Crystal, Space group, Case, Method, Remark, Result
F on O's site in amorphous Ga-Zn oxide (Ga:Zn = 2:1), -, "at an O site originally bonded to Ga at 1.83 Å, Ga at 1.84 Å, Zn at 2.02 Å", HISS, a learned potential made the glass; not checked against measurements; one site in one model, "reaction energy of filling the O vacancy (negative if favourable) (from ½F2, charge 0 when empty and +1 when filled, Fermi level at the conduction band minimum) -3.95 eV; reaction energy of filling the O vacancy (negative if favourable) (from ½F2, charge +2 when empty and +1 when filled, Fermi level at the conduction band minimum) -6.12 eV"
cubic Y2O3, Ia-3, "Bi on Y's site, on the Y site with 6 O neighbours at a mean 2.28 Å, net spin 0 μB at charge -2 and 1 μB at charge -3, in a metastable form at charge -3", r2SCAN meta-GGA, one charge is never the lowest (negative U); one charge would lose its carrier to a band; from an extrapolated curve; such values missed their lab check, "relaxation energy (charge -3, from the geometry of charge -2) 1.25 eV; Huang Rhys factor (charge -3, from the geometry of charge -2) 56"
2H-AlN, -, "Hf–Ti complex (Hf_Al–Ti_Al), charge 0, spin 1, about C1 symmetry, nucleus: Al with 4 N at 1.86 to 1.91 Å, 3.2 Å from the atom with the most spin", DD-PBE0 on HSE06 geometries, -, quadrupole coupling eQVzz/h of ²⁷Al 3.18 MHz; net spin on the atom (in its Voronoi cell) 0.009 electrons
"SiO2 (amorphous, surface OH: 4.1 nm⁻²)", -, "band of the torsion of OH bonded to Si (mixed with the motion of the slab's own bonds; skeletal bend at Si bonded to four O; one mode per cell) at the reacting site before the step O-H* + (O)2Hf(C5H5)(NMe2)* → (O)3Hf(C5H5)* + HNMe2 (earlier: HfCp(NMe2)3 binds at O-H and loses NMe2 as HNMe2, then the grafted group loses NMe2 as HNMe2 to another O-H), in-plane cell area of 1.5 nm²", DFT (PBEsol), "such values missed their lab check in r2SCAN+rVV10; one small patch, and a learned potential made the glass; less sure, as it couples to atoms that were held", harmonic wavenumber 817 cm-1
V_O + F near the interface of m-HfO2(001) on amorphous SiO2, -, distance from interface 1 into the amorphous SiO2: 0.6 Å, HSE06 hybrid DFT, one site in one model; its depth differs with its charge, "net spin moment (charge state -1) 0.00 μB; length of the F atom's shortest bond, to Si (charge state -1) 1.620 Å; intrinsic atomic orbital (IAO) charge of the F atom (charge state -1) -0.57 e"
diamond-cubic Ge, Fd-3m, "S–O complex (S_Ge–O_i), minimum-energy configuration at every charge state", r2SCAN meta-GGA, one charge would lose its carrier to a band, transition level above valence band (+2/+1) 0.00 eV; pressure coefficient of the transition level's height above the valence band (+2/+1) 9 meV/GPa; pressure coefficient of the transition level's depth below the conduction band (+2/+1) 37 meV/GPa
aqueous cleavage of the Si-O bond of Si(OH)3-OB(OH)3⁻ (a cluster model of borosilicate glass) by F⁻ with NH4⁺, -, "3 additional explicit water molecules, 1 M preassociated etchant, associative pathway", PBE0-D3(BJ)/SMD//B3LYP-D4, "this method missed its lab check; in ωB97M-V/SMD it lies below a neighboring minimum, so is no barrier from that side", "Gibbs energy of the second transition state relative to the separated reactants (H transfer, 25 °C) 35.3 kJ/mol"
(110) MgF2 surface, -, "reaction Mg* + F* + CF3COOH(g) → Mg(CF3COO)* + HF(g) at a top Mg atom (originally bonded to 5 F), surface area of 1.58 nm² per cell", ωB97M-V//r²SCAN+rVV10, not checked against measurements, reaction energy of the ligand's uptake -0.50 eV
monoclinic HfO2, P21/c, "Lu–Sc complex (Lu_Hf–Sc_Hf), minimum-energy configuration at every charge state", r2SCAN meta-GGA, not checked against measurements, relaxation volume (charge 0) 7.9 Å³; slope of the formation energy with tensile biaxial strain in the (001) plane (charge 0) -131 meV/%; slope of the formation energy with tensile strain under uniaxial stress along [100] (charge 0) -78 meV/%
H_i near the interface between amorphous SiO2 and β-Ga2O3(010), -, "host a-SiO2, depth from interface 2: 1.6 Å, bonded neighbors: 1 O at q = +1, 1 Ga at q = -1", HSE06 hybrid DFT, "one site in one model; a metastable level; includes a wider rearrangement of the stack; the H stays a proton, with its electrons on the stack's own atoms; its depth differs with its charge; this method missed its lab check", transition level above valence band of β-Ga2O3 (0/-1) 2.39 eV; transition level below conduction band of β-Ga2O3 (0/-1) 1.81 eV; transition level above valence band of amorphous SiO2 (0/-1) 2.18 eV; transition level below conduction band of amorphous SiO2 (0/-1) 5.29 eV
the gas-phase oxidative addition IrH(PF3)3 + H2O → IrH2(OH)(PF3)3, -, -, transition-state theory with Eckart tunneling on r²SCAN-D4//ωB97X-D3(BJ), the same calculation in ωB97M-V missed its lab check on rates; may be far slower at low pressure, "log10 of the rate constant in cm³ molecule⁻¹ s⁻¹ (100 °C, high-pressure limit) -24.9; log10 of the rate constant in cm³ molecule⁻¹ s⁻¹ (200 °C, high-pressure limit) -22.6; log10 of the rate constant in cm³ molecule⁻¹ s⁻¹ (300 °C, high-pressure limit) -21.1; log10 of the rate constant in cm³ molecule⁻¹ s⁻¹ (400 °C, high-pressure limit) -20.0"
gas-phase ion-pair formation e⁻ + Al(iPr)3 → Al(iPr)2⁺ + iPr⁻ + e⁻, -, -, CCSD(T)//ωB97X-D3(BJ), not checked against measurements, thermochemical threshold energy at 0 K 9.26 eV
RhF6 adsorbed on Rh(111) precovered with 15.9 Zn per nm², -, 1.01 nm² cell, optB88-vdW//rev-vdW-DF2, the same calculation in rev-vdW-DF2 missed its lab check on clean surfaces; it may split as it lands, adsorption energy (negative if bound) -5.51 eV
short-circuited Mo(110)/Hf0.5Zr0.5O2(001)/Mo(110) capacitor with a polar Pca2_1 film, -, "8 cation planes thick, ordered alloy, bcc Mo strained to fit the film, abrupt single-domain model, polarization counted from cubic fluorite, polarized from bottom to top, with one added O atom in the bottom electrode, one per 79 Å², neutral cell", PBEsol on r²SCAN+rVV10 geometries, not checked against measurements, "formation energy of the added O (relative to O2 at 0 K, uncorrected) -1.87 eV"
pristine W(110), -, "C atom (bonded to 2 H and 2 C; one of 2 alike) of intact adsorbed trimethyl(pyrrolidino)silane, θ = 0.88 nm⁻²", r²SCAN ΔSCF on r²SCAN+rVV10 geometries, "its lab check passed, but had no case like this", "core-level C 1s binding energy (from the Fermi level, calibrated to one measured line) 285.50 eV"
reaction Hf(N(CH3)2)(NH2)(Cp)* → Hf(HN(CH3)2)Cp(NH)* on Hf/N-terminated HfN(100), -, -, optB88-vdW//rev-vdW-DF2, the same calculation in rev-vdW-DF2 missed its lab check, activation barrier from the adsorbed reactant 2.13 eV